Simulation summary

Task: estimate the HSE06+rVV10 on r2SCAN+rVV10 geometries result for one Mg atom on unsupported monolayer h-BN with a four-atom pore (one B and its three neighbours missing) (remark: not checked against measurements; assumes that the spin changes freely).
Answer: activation energy for penetration of the sheet from the site where it lands 0.77 eV

Q: What does r2SCAN+rVV10 give for Sn single atom on pristine 1T-phase HfSe2 monolayer, free-standing (remark: not checked against measurements; may not be converged; assumes that the spin changes freely)?
A: The activation energy for penetration of the sheet from the site where it lands is 3.50 eV.

Q: What does r2SCAN+rVV10 give for Cu single atom on a free-standing 1H-MoS2 monolayer with a single O-for-S substitution in the top S layer (remark: not checked against measurements)?
A: The crossing barrier from the upper face to the lower face, with the landed adatom as initial state is 4.31 eV and the activation energy for passing through the sheet from below, starting from the landing site is 4.43 eV.

Task: estimate the r2SCAN+rVV10 result for one Ir atom on free-standing pristine monolayer MoS2 in the 1H phase, under 2% biaxial tension (remark: not checked against measurements).
Answer: activation energy for penetration of the sheet from the site where it lands 2.01 eV

Q: What does HSE06+rVV10 on r2SCAN+rVV10 geometries give for Co adatom on freestanding h-BN monolayer with a one-ring, six-atom pore, 6 rim atoms each bonded to one H (remark: not checked against measurements; assumes that the spin changes freely)?
A: The activation energy for penetration of the sheet from the site where it lands is 0.82 eV.

Task: estimate the HSE06+rVV10 on r2SCAN+rVV10 geometries result for a single Ca adatom on free-standing monolayer h-BN containing a B monovacancy with its 3 edge atoms substituted by O (remark: not checked against measurements).
Answer: activation energy for penetration of the sheet from the site where it lands 2.96 eV

Q: What does rev-vdW-DF2 on r2SCAN+rVV10 geometries give for one Y atom on a free-standing trigonal-prismatic (1H) WS2 monolayer missing one S atom from its upper face (remark: not checked against measurements)?
A: The crossing barrier from the upper face to the lower face, with the landed adatom as initial state is 7.94 eV and the activation energy for passing through the sheet from below, starting from the landing site is 5.17 eV.

Q: What does rev-vdW-DF2 on r2SCAN+rVV10 geometries give for isolated Zn atom on substrate-free 1T-HfS2 single layer with a cross-layer S vacancy pair on nearest-neighbour top and bottom sites (remark: not checked against measurements)?
A: The activation energy for penetration of the sheet from the site where it lands is 0.82 eV.

Task: estimate the RPBE on r2SCAN+rVV10 geometries result for one Sn atom on free-standing graphene with a divacancy whose 4 rim atoms are replaced by O (remark: not checked against measurements).
Answer: activation energy for penetration of the sheet from the site where it lands 2.00 eV

Task: estimate the RPBE on r2SCAN+rVV10 geometries result for one Pd atom on free-standing pristine monolayer WSe2 in the 1H phase, under 2% biaxial tension (remark: not checked against measurements).
Answer: activation energy for penetration of the sheet from the site where it lands 2.97 eV

Q: What does RPBE on r2SCAN+rVV10 geometries give for Zr (single atom) / free-standing pristine 1L 1H-MoTe2 (remark: not checked against measurements; the top is a crossing of two electronic states; a trap on the path costs more to leave; assumes that the spin changes freely)?
A: The activation energy for penetration of the sheet from the site where it lands is 0.47 eV.

Q: What does RPBE on r2SCAN+rVV10 geometries give for one Sn atom on free-standing monolayer 1H-MoS2 with one S vacancy in the upper face (remark: not checked against measurements; assumes that the spin changes freely)?
A: The crossing barrier from the upper face to the lower face, with the landed adatom as initial state is 7.17 eV and the activation energy for passing through the sheet from below, starting from the landing site is 5.48 eV.

Q: What does r2SCAN+rVV10 give for 1T-ZrS2 monolayer, free-standing, with one top-side S point vacancy and one Sb atom (remark: not checked against measurements; may not be converged)?
A: The crossing barrier from the upper face to the lower face, with the landed adatom as initial state is 3.86 eV and the activation energy for passing through the sheet from below, starting from the landing site is 1.67 eV.

Task: estimate the RPBE on r2SCAN+rVV10 geometries result for Ti (single atom) / free-standing pristine 1L 1H-MoSe2 (remark: not checked against measurements; a trap on the path costs more to leave; assumes that the spin changes freely).
Answer: activation energy for penetration of the sheet from the site where it lands 0.68 eV

Q: What does rev-vdW-DF2 on r2SCAN+rVV10 geometries give for Pt single atom on pristine 1T-phase TiS2 monolayer, free-standing (remark: not checked against measurements)?
A: The activation energy for penetration of the sheet from the site where it lands is 1.81 eV.

Task: estimate the HSE06+rVV10 on r2SCAN+rVV10 geometries result for single Mg atom on S-deficient freestanding monolayer GaS, one S atom removed from the top surface (remark: not checked against measurements; a trap on the path costs more to leave; from below, a trap on the path costs more to leave).
Answer: crossing barrier from the upper face to the lower face, with the landed adatom as initial state 1.13 eV and activation energy for passing through the sheet from below, starting from the landing site 0.63 eV

Q: What does HSE06+rVV10 on r2SCAN+rVV10 geometries give for one W adatom on unsupported graphene with one missing C atom, under 4% biaxial tension (remark: not checked against measurements; leaving the opening costs more)?
A: The activation energy for penetration of the sheet from the site where it lands is 2.46 eV.

Q: What does HSE06+rVV10 on r2SCAN+rVV10 geometries give for single Mn atom on S-deficient freestanding monolayer GaS, one S atom removed from the top surface (remark: not checked against measurements; a trap on the path costs more to leave; from below, a trap on the path costs more to leave; leaving the opening costs more)?
A: The crossing barrier from the upper face to the lower face, with the landed adatom as initial state is 1.90 eV and the activation energy for passing through the sheet from below, starting from the landing site is 1.18 eV.

Q: What does r2SCAN+rVV10 give for one Ti atom on free-standing monolayer 1H-MoS2 with three empty S columns about one ring (remark: not checked against measurements; assumes that the spin changes freely; leaving the opening costs more)?
A: The activation energy for penetration of the sheet from the site where it lands is 1.83 eV.

Task: estimate the RPBE on rev-vdW-DF2 geometries result for one Hf atom on free-standing monolayer 1H-TaS2 with one Ta vacancy (remark: not checked against measurements; a trap on the path costs more to leave; leaving the opening costs more).
Answer: activation energy for penetration of the sheet from the site where it lands 0.03 eV

Q: What does rev-vdW-DF2 on r2SCAN+rVV10 geometries give for an Rh adatom on monolayer 1H-MoS2 (free-standing, one S vacancy in the upper face) under 2% biaxial tension (remark: not checked against measurements)?
A: The crossing barrier from the upper face to the lower face, with the landed adatom as initial state is 3.58 eV and the activation energy for passing through the sheet from below, starting from the landing site is 1.91 eV.

Task: estimate the HSE06+rVV10 on r2SCAN+rVV10 geometries result for one Ag atom on free-standing monolayer 1H-MoS2 with one S vacancy in the upper face (remark: not checked against measurements).
Answer: crossing barrier from the upper face to the lower face, with the landed adatom as initial state 6.00 eV and activation energy for passing through the sheet from below, starting from the landing site 4.63 eV

Task: estimate the rev-vdW-DF2 on r2SCAN+rVV10 geometries result for single Li atom on freestanding monolayer 1H-MoSe2 with one Mo and three adjacent Se atoms removed from the upper face (remark: not checked against measurements; leaving the opening costs more).
Answer: crossing barrier from the upper face to the lower face, with the landed adatom as initial state 0.25 eV and activation energy for passing through the sheet from below, starting from the landing site 0.14 eV

Q: What does rev-vdW-DF2 on r2SCAN+rVV10 geometries give for one Zn atom on freestanding single-layer h-BN with an isolated N monovacancy (remark: not checked against measurements)?
A: The crossing barrier from the upper face to the lower face, with the landed adatom as initial state is 3.60 eV and the activation energy for passing through the sheet from below, starting from the landing site is 3.60 eV.

Task: estimate the HSE06+rVV10 on r2SCAN+rVV10 geometries result for one Li atom on free-standing pristine monolayer 1H-WSe2 (remark: not checked against measurements).
Answer: activation energy for penetration of the sheet from the site where it lands 2.79 eV

Q: What does rev-vdW-DF2 on r2SCAN+rVV10 geometries give for one Cs atom on a freestanding ML h-BN membrane with a double-vacancy (DV) defect (remark: not checked against measurements)?
A: The activation energy for penetration of the sheet from the site where it lands is 5.60 eV.

Q: What does r2SCAN+rVV10 give for single In adatom on a defect-free, free-standing h-BN monolayer (remark: not checked against measurements)?
A: The activation energy for penetration of the sheet from the site where it lands is 9.01 eV.

Task: estimate the HSE06+rVV10 on r2SCAN+rVV10 geometries result for Mn single atom on a free-standing 1H-MoTe2 monolayer with a single O-for-Te substitution in the top Te layer (remark: not checked against measurements; assumes that the spin changes freely).
Answer: crossing barrier from the upper face to the lower face, with the landed adatom as initial state 1.72 eV, activation energy for passing through the sheet from below, starting from the landing site 0.93 eV and activation energy for penetration of the sheet from its lowest-energy site 1.49 eV

Q: What does rev-vdW-DF2 on r2SCAN+rVV10 geometries give for isolated Bi atom on substrate-free 1T-HfSe2 single layer with a cross-layer Se vacancy pair on nearest-neighbour top and bottom sites (remark: not checked against measurements; may not be converged; the empty opening is metastable; leaving the opening costs more)?
A: The activation energy for penetration of the sheet from the site where it lands is 1.40 eV.

Task: estimate the r2SCAN+rVV10 result for one Ti atom on free-standing monolayer h-BN with a four-atom hole (one N and its three neighbours) whose 6 rim atoms each carry one H (remark: not checked against measurements).
Answer: activation energy for penetration of the sheet from the site where it lands 1.06 eV

Q: What does HSE06+rVV10 on r2SCAN+rVV10 geometries give for one tungsten atom on an unsupported 1H-WS2 monolayer with two neighbouring sulfur vacancies on the upper side (remark: not checked against measurements; from below, a trap on the path costs more to leave; leaving the opening costs more)?
A: The crossing barrier from the upper face to the lower face, with the landed adatom as initial state is 3.27 eV and the activation energy for passing through the sheet from below, starting from the landing site is 1.51 eV.

Q: What does HSE06+rVV10 on r2SCAN+rVV10 geometries give for one Ga atom on freestanding single-layer h-BN with an isolated B monovacancy (remark: not checked against measurements; leaving the opening costs more)?
A: The activation energy for penetration of the sheet from the site where it lands is 0.38 eV.